Calculated properties

Compound  System  Method  Remark  r(Si_attacked–C_leaving) [Å]  Interatomic distance from the attacked Si center to the S of the reacting molecule [Å]  Distance d(S–H) between the molecule's S and the H being transferred [Å]  Distance between the leaving C and the transferred H [Å]
hydrogenated amorphous silicon carbide (SiC:H) with 42% H (modelled as Si40C44H60)  reaction Si-C + H2S → Si-SH + H-C of one molecule with one Si-C bond, at one 1.9 Å bond picked for a low transition state, with the attacked Si bonded to 4 C, and the leaving C to 4 Si at angles of 84°, 104° and 136° to the bond, with the molecule beside it, before it reacts  r2SCAN+rVV10  the glass is a bond-switching model  1.92  3.53  1.35  2.26